rSCAN gives SrRhHgGa2 (space group P4/mmm) (remark: doubtful: it includes the strain energy of another functional's geometry) a formation energy of -0.45 eV atom⁻¹.

SevenNet-0 (machine-learned potential) gives ZrNiAuSi2 (zirconium nickel gold silicide) (space group I-4m2, No. 119) a formation energy of -0.52 eV atom⁻¹.